At the DFT (r2SCAN) level, Ti2CrNiRh2Al2 in P-4m2 shows a mean imaginary part of the interband dielectric function from 800 to 2500 nm of 27.
According to DFT (r2SCAN), the Y-Mg-Pd compound YMg4Pd in Pmma, No. 51 has a Mg–Pd nearest-neighbor distance of 2.66 angstrom and an Y–Pd nearest-neighbor distance of 2.89 angstrom.
According to DFT (r2SCAN), Hf5B6 (hafnium boride) in Cmmm, No. 65 has an absorption cross section per unit volume of a small sphere in water from 400 to 700 nm of 15 μm²/μm³ and an absorption cross section per unit volume of a small sphere in water from 700 to 1350 nm of 7.8 μm²/μm³.
At the DFT (r2SCAN) level, Ba3Au4Ga4 in Immm shows an average QTAIM charge of Ba of 1.29 e, an average QTAIM charge of Au of -1.10 e and an average QTAIM charge of Ga of 0.13 e.
At the DFT (r2SCAN) level, the La-Pd-Au compound LaPdAu in P-62m, No. 189 shows an interband imaginary permittivity ε″ at 3 eV of 14 and an interband imaginary permittivity ε″ at 5 eV of 9.0.
At the r2SCAN shifted to the HSE06 gap level, TaSbO4 in Pc shows a n at 589 nm along the indicatrix axis 22° from the crystallographic c axis of 2.26, a refractive index for 589 nm light polarised parallel to the b-axis of 2.28 and an index of refraction at 31° to the a-axis for a wavelength of 589 nm of 2.41. When TaSbO4 (stibiotantalite, Pna21) is measured, the refractive index is 2.37 (at 589 nm, least principal value).
According to DFT (r2SCAN), ScHf2Zr7 in Immm has a Sc 3d PDOS per atom integrated over occupied states of 1.7, an occupied Sc 3d band center relative to the Fermi level of -1.10 eV, a Hf 5d PDOS per atom integrated over occupied states of 3.1, an occupied Hf 5d band center relative to the Fermi level of -1.50 eV, a Zr 4d PDOS per atom integrated over occupied states of 3.1 and an occupied Zr 4d band center relative to the Fermi level of -1.37 eV.
At the hybrid DFT (HSE06) level, ordered Mg0.25Hg0.75Se in P-43m, No. 215 shows a calculated band-gap energy of 0.76 eV.
According to r2SCAN+rVV10, Rb3CuSe2 (rubidium copper selenide) in R-3c, No. 167 has a cell volume per atom of 37.2 A^3/atom.
According to DFT (r2SCAN), the Rh-Pd-Sn compound RhPdSn2 in Pmc21, No. 26 has an unscreened intraband plasma energy of 4.00 eV, a minimum unscreened plasma energy over polarizations of 3.10 eV, a lowest plasmon energy ħω_pl of 15.18 eV, a localized surface plasmon resonance quality factor −ε1/ε2 at 633 nm of 0.02, an opaque-surface solar absorptance α_sol of 44 % and a VLT (10 nm film) of 25 %.
According to r2SCAN+rVV10, RbY2InSe4 (rubidium yttrium indium selenide) in P-6m2, No. 187 has a mean Bader atomic volume of rubidium of 27.9 Å3, a mean Bader atomic volume of yttrium of 15.3 Å3, a mean Bader atomic volume of indium of 29.4 Å3 and a mean Bader atomic volume of selenium of 36.1 Å3.
At the r2SCAN+rVV10 level, LiMgPSe4 in I-4, No. 82 shows an E_f of -0.77 eV per atom.